Q: What does r2SCAN+rVV10 give for the (310) surface of K2Te3 in Pnma?
A: The surface formation energy is 0.32 J/m^2.

Q: What does DFT (r2SCAN) give for the (201) surface plane of NiFe₈ in #12?
A: The surface formation energy is 2.64 J/m^2.

Task: estimate the DFT (r2SCAN) result for the (101) surface plane of Pd₉Si₂ in #62.
Answer: surface formation energy 1.61 J/m^2

Q: What does DFT (r2SCAN) give for the (110) surface plane of Al₃CuSm in #107?
A: The surface formation energy is 1.52 J/m^2.